Computed values

According to the Bethe-Salpeter equation (on r²SCAN's bands), Ba24CrTe15O72 (P3m1) (gap: HSE06) has a BSE binding energy of the lowest singlet exciton of 1.791 eV and a singlet–triplet energy gap ΔEST of 171.7 meV.

According to the Bethe-Salpeter equation (on r²SCAN's bands), O7Ta2Th (No. 12) (gap: HSE06) has a BSE binding energy of the lowest singlet exciton of 0.418 eV, an E(first non-dark singlet) − E(S1) of 0.000 meV and a singlet–triplet energy gap ΔEST of 12.0 meV.

According to the Bethe-Salpeter equation (on r²SCAN's bands), F6Se (No. 148) (gap: G0W0) has a BSE binding energy of the lowest singlet exciton of 4.254 eV, an energy offset ΔE of the lowest optically bright exciton from the lowest singlet state of 1122 meV, an E(first non-dark singlet) − E(S1) of 1122 meV, a total oscillator strength f_tot of the first bright exciton of 1.20 per nm³, a polarization-maximized oscillator strength of the lowest bright excitonic transition of 1.8 per nm³ and a singlet–triplet energy gap ΔEST of 492.1 meV.

At the the Bethe-Salpeter equation (on r²SCAN's bands) level, (NS2)7(NTeS)(AsF6)8 (Cm) (gap: HSE06) shows a BSE binding energy of the lowest singlet exciton of 2.154 eV, a total oscillator strength f_tot of the first bright exciton of 0.42 per nm³, a polarization-maximized oscillator strength of the lowest bright excitonic transition of 1.3 per nm³ and a singlet–triplet energy gap ΔEST of 884.3 meV.

At the the Bethe-Salpeter equation (on r²SCAN's bands) level, Ba3La2Nb2O15Ti2 (No. 164) (gap: HSE06) shows a BSE binding energy of the lowest singlet exciton of 0.673 eV, an energy offset ΔE of the lowest optically bright exciton from the lowest singlet state of 58 meV, an E(first non-dark singlet) − E(S1) of 58 meV, a total oscillator strength f_tot of the first bright exciton of 0.12 per nm³, a polarization-maximized oscillator strength of the lowest bright excitonic transition of 0.2 per nm³ and a singlet–triplet energy gap ΔEST of 55.0 meV.